{"compound": "vanadium diboride (VB2)", "space_group": "R-3m, rhombohedral", "system": "in the unit cell of CrB2", "method": "r2SCAN", "softest optical mode frequency at q = 0 (negative if unstable) [cm^-1]": 324.3}
{"compound": "Zr2VRe", "space_group": "R-3m, rhombohedral", "method": "r2SCAN", "incompressibility [GPa]": 155}